DFT results

compound, space group, system, functional, remark, energy difference ΔE vs. the rock salt (B1) structure [meV per atom]
GeTe, F4̄3m, -, r2SCAN+rVV10, doubtful: it includes the strain energy of another functional's geometry, 333.6
rock-salt PbSe, Fm3̄m, "input space group Pnma, No. 62", revPBE, doubtful: it includes the strain energy of another functional's geometry, 2.48
h-MgO, -, -, SevenNet-l3i5 (machine-learned potential), -, 39.95
zinc-blende LiF, -, -, PBEsol, -, 34.85
NbN, P6₃mc, -, r2SCAN+rVV10, doubtful: it includes the strain energy of another functional's geometry, 230.7
CsCl-type AgBr, -, -, PW91, doubtful: it includes the strain energy of another functional's geometry, 191.5
wurtzite CdTe, P63mc, -, r²SCAN, -, -166.6